gaseous Si(SH)4, name: tetrakis(sulfanyl)silane | ωB97M-V without VV10//ωB97X-D3(BJ) | dipole moment μ: 0.01 D
gaseous C2F5Br, name: bromopentafluoroethane | ωB97M-V without VV10//ωB97X-D3(BJ) | dipole moment μ: 0.73 D | average static electronic dipole polarizability: 7.71 Å3
isolated neutral Co–Y atom pair, lowest-energy state found, μ > 0 for Y(δ+) polarity | scalar-relativistic r²SCAN | dipole moment at R = 0.6 Å: 0.05 D | dipole moment at R = 0.7 Å: 0.58 D | dipole moment at R = 0.8 Å: 1.26 D | dipole moment at R = 0.9 Å: 2.21 D | dipole moment at R = 1 Å: 2.73 D | dipole moment at R = 1.1 Å: 2.96 D
isolated neutral B–Cu atom pair, lowest-energy state found, μ > 0 for Cu(δ+) polarity | scalar-relativistic r²SCAN | dipole moment at R = 0.35 Å: -2.04 D | dipole moment at R = 0.4 Å: -2.44 D | dipole moment at R = 0.45 Å: -2.80 D | dipole moment at R = 0.5 Å: -2.69 D | dipole moment at R = 0.6 Å: 0.01 D | dipole moment at R = 0.7 Å: -0.03 D